First-principles data

## rhombohedral LaAlO3 (R-3c), N on O's site, net spin 0 μB at charge +3 and 1 μB at charge +2, in a metastable form at charge +3
HISS results
remark: one charge is never the lowest (negative U); this method missed its lab check
(3+/2+) level relative to the valence band maximum: 1.13 eV
(3+/2+) level's depth below the conduction band minimum: 5.03 eV

## Ru50Ta50 in amorphous form, quenched from the melt
DFT-PBEsol results
remark: a learned potential made the glass
Ru–Ru distance of closest approach: 2.50 Å
min. Ru-to-Ta NN distance: 2.33 Å
Ta–Ta distance of closest approach: 2.57 Å

## fluorinated monoclinic HfO2(-111), with 18.3 F per nm², one impact of a neutral 25 eV Xe atom, incident along the normal, aimed at a point 0.1 Å from the highest Hf atom, on a line that passes 0.54 Å from F 1.8 Å above the top and 0.10 Å from Hf at the top, slab at 0 K, depths below the host's highest atom, negative above it
r²SCAN molecular dynamics results
remark: one trajectory, not a mean
instantaneous depth of the bombarding particle 1.3 fs into the trajectory: -5.35 Å
instantaneous depth of the bombarding particle 11.6 fs into the trajectory: -4.73 Å
instantaneous depth of the bombarding particle 22.3 fs into the trajectory: -4.08 Å
instantaneous depth of the bombarding particle 33.2 fs into the trajectory: -3.46 Å
instantaneous depth of the bombarding particle 47.1 fs into the trajectory: -2.80 Å
instantaneous depth of the bombarding particle 63.7 fs into the trajectory: -2.14 Å

## amorphous indium-zinc oxide (1:5 In:Zn), Zn atom (bonded to 3 O; to 4 O without the defect; 2.35 Å from the defect) at an O vacancy with one H 2.3 Å away (charge -1; as H on metal; the missing O was bonded to 1 In and 4 Zn; the metals nearest to the vacant site are Zn at 1.5 Å, Zn at 1.7 Å, Zn at 2.0 Å, Zn at 2.4 Å and In at 2.4 Å)
DFT-r2SCAN results
remark: such values missed their lab check; a learned potential made the glass; it may ionize in a larger cell; metals trap two of the electrons, and in HSE06 such forms are almost never as stable as charge +1
⁶⁷Zn NMR quadrupolar coupling parameter C_Q: 32.3 MHz
quadrupolar asymmetry parameter ηQ: 0.63

## α-cristobalite SiO2 (101) slab, NH2 coverage 4.9 nm⁻², etch step (*O)3Si(NH2) + HF(g) → (*O)2SiF(NH2) + *OH (HF breaking the Si-O back bond, with a neighbouring group of the surface as the proton's relay), A_cell = 1.63 nm²
rev-vdW-DF2//r²SCAN+rVV10 results
remark: r2SCAN+rVV10 missed its lab check on barriers; the surface is metastable, as it has a lower form
reaction barrier measured from the adsorbed initial state: 1.39 eV
E(TS) − E(separated reactants): 0.72 eV
reverse barrier: 0.88 eV

## bixbyite yttrium sesquioxide, Sb_{Y} center, Y site with O coordination number 6 and average bond distance 2.28 Å, supercell moment 0 μB for charge -2, 1 μB for charge -3
DFT-r2SCAN results
remark: it has rearranged away from the named sites; one charge is never the lowest (negative U); one vibration describes it poorly; one charge would lose its carrier to a band; the host also self-traps holes; from an extrapolated curve; such barriers missed their lab check, and real ones can be far lower
Eb (Marcus), hole capture, q = -3: 1.12 eV

## hexagonal lanthanum sesquioxide (P-3m1), O_{i} center, net magnetization 1 μB (q = -1), 0 μB (q = -2)
DFT-r2SCAN results
remark: one charge is never the lowest (negative U); from an extrapolated curve; such values missed their lab check
structural relaxation energy of the q = -1 state from the atomic positions of the q = -2 state: 0.94 eV
Huang-Rhys parameter for charge state -1, from the relaxed geometry of charge state -2: 35

## α-aluminum(III) oxide, Ca_{Al}–V_{Al} complex, charge -2, atom: Al with 6 O at 1.82 to 2.35 Å, 3.7 Å from the defect
PBEsol ΔSCF on r²SCAN geometries results
remark: such values missed their lab check, which had only other elements
EB(Al 2p) − EB(Al 2p, perfect crystal): 0.06 eV

## Si(100)-(2×1), with one H on each dimer atom, band of the symmetric C-H stretch of CH2 bonded to C and N (3 modes per cell) at the reacting site after the step Si-H* + Hf(NEt2)4 → Si-Hf(NEt2)3* + HNEt2, 1.2 nm² cell
r²SCAN+rVV10 results
remark: not checked against measurements; the product may have lower forms
infrared intensity per cell for polarization perpendicular to the surface: 20 km/mol

## amorphous 2:1:2 indium-gallium-zinc oxide, Zn atom (neighbours O at 2.03, 2.06, 2.19 and 2.50 Å; H at 1.57 Å; nearest metal Zn at 2.72 Å; 1.57 Å from the defect) at interstitial H (charge -1; as H on metal; nearest metals Zn at 1.6 Å, Ga at 2.9 Å, In at 3.0 Å, Zn at 3.0 Å and In at 3.5 Å)
LAK ΔSCF on r²SCAN geometries results
remark: not checked against measurements; a learned potential made the glass; usually not the lowest form at this charge; without the cell's charged background, about 0.2 eV higher per unit of positive charge
Zn 2p core-level shift (CLS) from the mean Zn binding energy in the pristine film: 0.17 eV

## the reaction Rh(EtCp)(CO)2* → Rh(CO)2* + (EtCp)* on Rh(111) precovered with 7.6 CO per nm², 1.57 nm² cell
rev-vdW-DF2 results
remark: this method missed its lab check on clean surfaces' barriers; only an estimate, as no saddle converged
activation energy (Ea) relative to the adsorbed reactant state: 2.97 eV
transition-state energy relative to that on the clean surface, both referenced to the gas phase: 3.07 eV

## polar orthorhombic (Pca21) Hf0.5Zr0.5O2 with La on 12.5% of the cation sites and compensating vacancies on 3.12% of the O sites, clamped to the polar phase's (001) plane at +2% biaxial strain, in its own lowest orientation, one quasi-random Hf14Zr14La4O62 cell
HSE06 on r²SCAN+rVV10 geometries results
remark: not checked against measurements; the polar phase is strongly distorted; the best-oriented polar phase is strongly distorted
ΔE_HOMO relative to the polar Pca2_1 film, aligned at the anions: -0.02 eV
CBM position referenced to the CBM of the polar Pca21 film, using anion alignment: 0.06 eV

## SiH2I2* → SiHI2* + H* step on IrSi(011) with Si termination, axes b < a < c, and 5.1 F per nm² preadsorbed, slab cell with a surface area of 1.57 nm²
r²SCAN+rVV10//rev-vdW-DF2 results
remark: the same calculation in rev-vdW-DF2 missed its lab check on clean surfaces' barriers; the saddle is mainly another motion than the bond's breaking; the clean surface's value is doubtful
transition-state energy relative to that on the clean surface, both referenced to the gas phase: -0.09 eV

## one H substituting for O in amorphous In-Hf-Zn oxide (In:Hf:Zn = 3:1:2)
DFT-r2SCAN results
remark: a learned potential made the glass; not checked against measurements
standard deviation over sites of the lowest single-hop barrier, charge +1, from H on metal to a hydroxyl: 0.28 eV
standard deviation over sites of the lowest single-hop migration barrier for H moving between metal atoms, charge state +1: 0.50 eV

## β-Si3N4(0001) surface terminated with 6.0 NH2 and 6.0 NH per nm², band of the scissor of NH2 bonded to two Si (one mode per cell) at the reacting site after the step N-H* + MoF6 → N-MoF5* + HF, 1.5 nm² per periodic cell
DFT-PBEsol results
remark: not checked against measurements; other bonds also changed, which the equation doesn't show; the product may have lower forms
infrared intensity per cell for polarization perpendicular to the surface: 10 km/mol

## Ru(0001) (clean surface), C atom (bonded to H, 2 C and Hf, and to Ru of the surface) of intact adsorbed Hf(MeCp)2Me(OMe), adsorbed at an areal density of 0.63/nm²
r²SCAN ΔSCF on r²SCAN+rVV10 geometries results
remark: not checked against measurements; partly dissociated, with a bond stretched by over 18%; at best metastable, as a reacted form is lower
core-level C 1s binding-energy shift (relative to C bonded to H, 2 C and Hf in gaseous Hf(MeCp)2Me(OMe), a mean over 4 such atoms, after adding the adsorbate-free surface's work function): -0.17 eV
initial-state part of the C 1s shift (relative to C bonded to H, 2 C and Hf in gaseous Hf(MeCp)2Me(OMe), a mean over 4 such atoms, after adding the adsorbate-free surface's work function): 2.06 eV
final-state (screening) part of the C 1s shift (relative to C bonded to H, 2 C and Hf in gaseous Hf(MeCp)2Me(OMe), a mean over 4 such atoms, after adding the adsorbate-free surface's work function): -2.23 eV

## interstitial O2 in a-InGaZnO with In:Ga:Zn = 3:2:1, averaged over sites bordering voids
HISS results
remark: a learned potential made the glass; not checked against measurements; it may sooner change its charge at most sites; a lower hop is often missed; one hop doesn't show how mobile it is; the sites that gave a value needn't be typical
smallest site-to-site hopping barrier of O2 (one hop, charge 0): 1.98 eV

## interstitial H near the interface of Si2N2O on Si(001), 1.0 Å into the Si from interface 1, bonded to 1 Si at charge +1, bonded to 1 Si at charge -1
DFT-HSE06 results
remark: one site in one model; a metastable level; its depth differs with its charge; this method missed its lab check; includes rebonding
E − Ev of Si for the vertical -1 → 0 transition: 0.30 eV
energy gained by relaxing the defect in charge state 0 from the geometry of charge state -1: 0.55 eV
mass-weighted structural difference between the equilibrium geometries in charge states 0 and -1: 6.2 amu^½ Å

## WO3 (P21/c), interstitial Ag
DD-RSH-CAM results
remark: a lower state may be missing; this method missed its lab check on levels
emission bandwidth at 300 K for electron capture by a center of charge +2: 0.72 eV

## amorphous In-Zn oxide (In:Zn = 1:2), O atom (bonded to 1 In and 3 Zn; 2.91 Å from the defect) at an O vacancy (charge +2; the missing O was bonded to 3 In and 1 Zn; nearest metals In at 2.2 Å, Zn at 2.2 Å, In at 2.5 Å, In at 2.5 Å and Zn at 3.2 Å)
DFT-r2SCAN results
remark: not checked against measurements; a learned potential made the glass; includes a lasting rearrangement of the glass; without the cell's charged background, about 0.2 eV higher per unit of positive charge; with the core hole its sign may differ
initial-state ΔBE(O 1s) vs. the O mean in the defect-free film: 0.23 eV
O 1s binding energy shift in the initial-state approximation, relative to the same atom without the defect: 0.40 eV

## bare Ir(111), band of the Ir-C stretch of CH2 bonded to C and Ir (mixed with the skeletal bend at CH2 bonded to two C; one mode per cell) at the reacting site after the step Ru(EtCp)2 → C14H17Ru* + H* (Ru(EtCp)2 dissociates at a C-H bond of an ethyl's CH3), 1.0 nm² cell
DFT-PBEsol results
remark: such values missed their lab check in r2SCAN+rVV10; the product may have lower forms
harm. freq.: 473 cm⁻¹

## MgO (magnesium monoxide) (Fm-3m), B_{Mg}–Na_{Mg} complex, global-minimum configuration found for each charge state
DD-r²SCAN results
remark: not checked against measurements
relaxation volume for q = -1, EF at the VBM: 6.4 Å3
defect relaxation volume in charge state -1 at EF = E_CBM: -4.0 Å3

## HCHO adsorbed on Mo(110) precovered with 2.3 (EtCp) per nm², 1.75 nm² cell
r²SCAN+rVV10//rev-vdW-DF2 results
remark: the same calculation in rev-vdW-DF2 missed its lab check on clean surfaces; the clean surface's cell may differ in width
ΔΔE_ads vs. clean surface (positive = weaker binding): 0.01 eV

## amorphous 1:4:1 indium-gallium-zinc oxide, In atom (bonded to 6 O; 3.63 Å from the defect) at an O vacancy (charge 0; the missing O was bonded to 3 In and 1 Ga; nearest metals Ga at 1.6 Å, In at 1.8 Å, In at 2.6 Å, In at 2.7 Å and Ga at 3.2 Å)
DFT-r2SCAN results
remark: not checked against measurements; a learned potential made the glass; with the core hole its sign may differ
initial-state ΔBE(In 1s) vs. the In mean in the defect-free film: 0.44 eV
In 1s binding energy shift in the initial-state approximation, relative to the same atom without the defect: 0.05 eV